According to r2SCAN meta-GGA, the (111) surface of YTaN2 [Pnma] (ending in N over Y, Ta, N, YTa and 4 N) has a surface energy γ of 1.77 J m-2.
At the r²SCAN+rVV10 level, a (102)-oriented LiLaBi$_2$ surface [No. 129] (terminated by LiLaBi over Bi) shows a surface energy γ of 0.78 J m-2.
According to r2SCAN meta-GGA, a (100)-oriented γ-TiCu surface [No. 129] (terminated by TiCu over TiCu) has a surface energy γ of 2.26 J m-2.
According to r²SCAN+U, a (001)-oriented Mg$_2$NiTa$_2$O$_8$ surface [No. 15] (terminated by half a plane of O over O, half a plane of O and O) has a surface energy γ of 1.35 J m-2.
At the r2SCAN meta-GGA level, a (100)-oriented zircon-type scandium vanadate surface [No. 141] (terminated by O over ScVO$_2$) shows a surface energy γ of 0.60 J m-2.
According to r²SCAN+rVV10, a (010)-oriented zinc tungstate surface [No. 15] (terminated by 2 O over Zn) has a surface energy γ of 0.23 J m-2.
According to r2SCAN meta-GGA, a (11$\bar{2}$0)-oriented ZnGaAsS surface [No. 160] (terminated by ZnGaAsS over ZnGaAsS) has a surface energy γ of 0.59 J m-2.
According to r2SCAN meta-GGA, a (110)-oriented Ca$_5$Pt$_2$ surface [No. 15] (terminated by Ca over Pt) has a surface energy γ of 0.77 J m-2.
According to r2SCAN meta-GGA, a (221)-oriented Fe$_5$Ni$_3$ surface [No. 65] (terminated by FeNi over Fe$_3$Ni) has a surface energy γ of 2.33 J m-2.
At the r2SCAN meta-GGA level, a (112)-oriented TmZnSn$_2$ surface [No. 129] (terminated by Sn over Tm$_2$Zn$_2$Sn$_2$) shows a surface energy γ of 0.80 J m-2.
According to r²SCAN+rVV10, a (10$\bar{1}$)-oriented BiAlS$_3$ surface [No. 14] (terminated by S over S and S) has a surface energy γ of 0.35 J m-2.
At the r2SCAN meta-GGA level, the (01-12) surface of MgCdO2 [R-3m] (ending in O over MgCd) shows a surface energy γ of 1.91 J m-2.
At the r²SCAN+rVV10 level, a (010)-oriented Ca$_3$Bi$_2$O surface [No. 63] (terminated by Ca over Bi) shows a surface energy γ of 0.80 J m-2.
At the r2SCAN meta-GGA level, a (010)-oriented wurtzite-derived zinc titanium nitride surface (terminated by ZnTiN$_2$ over ZnTiN$_2$, pattern: 2 of 2 that end so) shows a surface energy γ of 1.80 J m-2.
According to r2SCAN meta-GGA, the (001) surface of Pt2PdAl [Fmmm] (ending in half a plane of PtPd over PtAl) has a surface energy γ of 2.15 J m-2.
According to r2SCAN meta-GGA, a (100)-oriented SrCuSbOSe$_2$ surface [No. 11] (terminated by Se over Sb) has a surface energy γ of 0.32 J m-2.
At the r2SCAN meta-GGA level, the (101) surface of Pa [I4/mmm] (ending in Pa over Pa) shows a surface energy γ of 1.82 J m-2.
At the r2SCAN meta-GGA level, the (100) surface of Ba5Si8O21 [C2/c] (ending in O over Ba) shows a surface energy γ of 0.79 J m-2.
According to r²SCAN+rVV10, a (01$\bar{2}$)-oriented C$_{22}$H$_{18}$CuLu$_2$N$_2$O$_{18}$ surface [No. 2] (terminated by 2 H over H (out of HO), half a plane of C, O (out of HO), O and C$_3$H) has a surface energy γ of 0.27 J m-2.
According to r²SCAN+rVV10, a (100)-oriented Ag(AsF$_6$)$_2$ surface [No. 2] (terminated by F over 2 F) has a surface energy γ of 0.20 J m-2.
At the r2SCAN meta-GGA level, the (103) surface of Ruddlesden-Popper SrLa2Al2O7 [I4/mmm] (ending in half a plane of Sr over O) shows a surface energy γ of 1.48 J m-2.
At the r²SCAN+rVV10 level, a (001)-oriented cesium europium bromide surface [No. 62] (terminated by 2 Br over Br) shows a surface energy γ of 0.32 J m-2.
According to r2SCAN meta-GGA, a (110)-oriented Hf$_2$AlSi$_2$ surface [No. 71] (terminated by half a plane of Al over Si) has a surface energy γ of 1.49 J m-2.
At the r2SCAN meta-GGA level, a (110)-oriented Pd$_2$TiIn surface [No. 225] (terminated by Pd$_2$TiIn over Pd$_2$TiIn) shows a surface energy γ of 1.41 J m-2.
At the r²SCAN+U level, the (111) surface of Bi2CoMnO6 [C2/c] (ending in O (out of Bi2O2) over Bi2O (out of Bi2O2) and O) shows a surface energy γ of 0.81 J m-2.
According to r2SCAN meta-GGA, the (130) surface of Cu2Se3 [Fdd2] (ending in Cu over Se) has a surface energy γ of 0.30 J m-2.
According to r²SCAN+rVV10, a (10$\bar{1}$)-oriented Ba$_2$VS$_4$ surface [No. 11] (terminated by Ba over S) has a surface energy γ of 0.41 J m-2.
According to r2SCAN meta-GGA, a (110)-oriented Zr$_8$C$_3$N$_2$ surface [No. 12] (terminated by 2 Zr over CN) has a surface energy γ of 2.16 J m-2.
According to r2SCAN meta-GGA, the (101) surface of CsNaMoO4·2H2O [P212121] (ending in O over Cs) has a surface energy γ of 0.22 J m-2.
At the r2SCAN meta-GGA level, a (010)-oriented Sc$_5$SeS$_4$ surface [No. 71] (terminated by Sc$_5$SeS$_4$ over Sc$_5$SeS$_4$) shows a surface energy γ of 0.57 J m-2.
According to r2SCAN meta-GGA, the (10-11) surface of Sr3Ag2 [R-3] (ending in Ag over Sr and Sr) has a surface energy γ of 0.46 J m-2.
According to r²SCAN+rVV10, the (11-1) surface of Cs3NpO2Cl4 [C2/c] (ending in Cs2Cl over 2 Cl) has a surface energy γ of 0.26 J m-2.